DFT results

compound; symmetry; system; functional; remark; result
cubic Ir3Hf; Pm-3m; under +1.5% shear between [001] and [110]; PET-OMat-S (machine-learned potential); without LO-TO splitting; highest zone-center phonon frequency 172 cm⁻¹
trigonal Ca3Al3Si2TaO14; P321; -; HSE06; -; calculated band gap 6.46 eV
tetragonal AlIn2Ir3; P4/mmm; +2.4% (001) biaxial strain; r²SCAN; -; volume 16.0 Å³ per atom
rhombohedral PtW4; R-3m; -; PET-MAD-S 1.6 (machine-learned potential); -; lowest optical phonon at the zone centre (negative if imaginary) 103.2 cm⁻¹
MoN; Pnma; -; HSE12; -; density of states within about 0.4 eV of the Fermi level 0.244 states/eV per atom
trigonal Ba3Se2Te; P-3m1; -; PBEsol; -; bulk modulus 37 GPa
tetragonal GaHg2AgSe4; I-42m; -; PBEsol; -; bulk modulus 56 GPa
rhombohedral Sn3TeSe5; R3; -; r2SCAN+D3(BJ); -; volume 27.4 Å³ per atom